DFT results

With r2SCAN meta-GGA, we obtain for a Re2Fe3Al4(100) slab (space group No. 12) a surface energy of 2.09 J/m2.
Calculations on Sc5GeS5 (space group No. 12) with r²SCAN, quasi-harmonic to first order yield a mean linear thermal expansion at 300 K by r2SCAN of 11.4 10⁻⁶/K, a mean linear thermal expansion from 300 to 1000 K by r2SCAN of 12.4 10⁻⁶/K, a mean Grüneisen parameter at 300 K by r2SCAN of 1.47 and a thermal pressure coefficient at 300 K by r2SCAN of 2.77 MPa/K.
With r2SCAN meta-GGA, we obtain for K3SiS3 (space group No. 12) a bulk modulus of 25 GPa.
With r2SCAN meta-GGA, we obtain for a KRhCd3(001) slab (space group No. 74) a work function of 3.29 eV.
Calculations on In16Nb15WO48 (space group P1) with r²SCAN+rVV10 yield a volume of 16.7 Å³/atom.
With HSE06, of the electrons alone, at long wavelengths, we obtain for Tb(SeO3)F (space group No. 11) a birefringence of 0.207 and a refractive index of 1.640.
Calculations on Sr2CuF6 (space group No. 64) with r²SCAN+U (remark: the magnetic order is undecided) yield a largest atomic moment of 0.79 μB, a magnetisation of 0.09 T and a lead of parallel spins over the best other order of 0.0 meV per magnetic atom.
Calculations on a C54 TiSi2(001) slab with r2SCAN meta-GGA (remark: on (001), C next to Ti, H to Si and Ti) yield an energy of CH4's fragments side by side in r2SCAN of 0.40 eV.
With HSE06 hybrid DFT, we obtain for Be15Ge16BiP32 (space group No. 81) a net moment of 0.00 μB/atom.
Calculations on Na2CoGeO4 (space group Pmn21) with r²SCAN+U yield a largest atomic moment of 2.49 μB, a magnetisation of 0.00 T and a lead of parallel spins over the best other order of -1 meV per magnetic atom. When Na2CoGeO4 (phase not stated) is measured, the ordered moment is 3 μB (for Co, 1.2 K).
With r2SCAN meta-GGA, we obtain for Ce2Ga3Sn3 (space group No. 47) a density of 7.46 g/cm³, an energy above competing phases of 42 meV/atom, a cohesive energy of 3.81 eV/atom and a states at Fermi level of 0.72 per eV per atom.
With HSE06 hybrid DFT, we obtain for InSbSe (space group No. 55) a calculated least direct gap of 1.17 eV.